DFT results

| formula | space group | case | method | calculated band gap [eV] | experiment |
|---|---|---|---|---|---|
| tetragonal Ta2Si | I4/mcm | spin polarisation off | r2SCAN meta-GGA | 0.00 | Ta2Si (I4/mcm): band gap = 0 eV (metallic, no gap) |